DFT results

Formula & Symmetry & Case & Method & Remark & Formation energy [eV per atom] & experiment \\
\hline
rhombohedral ZnGeN2 & R3m, #160 & - & revPBE & - & 0.14 & - \\
w-BN & - & - & r2SCAN meta-GGA & doubtful: it includes the strain energy of another functional's geometry & -1.30 & formation enthalpy = -262 kJ/mol (w-BN (wurtzitic), 298 K, derived from measured w-BN to h-BN transformation enthalpy, differential scanning calorimetry) \\
InGa3Se4 & P3m1 & - & PET-OMAD-S (machine-learned potential) & doubtful: it includes the strain energy of another functional's geometry & -0.52 & - \\
monoclinic PdNiSi2 & P21/m, #11 & - & PET-OMat-S (machine-learned potential) & - & -0.48 & - \\
monoclinic ErSmFe17C2 & Cm, #8 & - & DFT (PBE) & - & -0.05 & - \\
GaAl2N3 & Cm & Cm order with 39% unlike pairs & PET-OMAD-S (machine-learned potential) & - & -1.20 & - \\
K3YMn2O6 & Pnnm & - & PBE+U & - & -2.15 & - \\
trigonal In3GaN4 & P3m1, #156 & - & optB88-vdW & - & -0.25 & - \\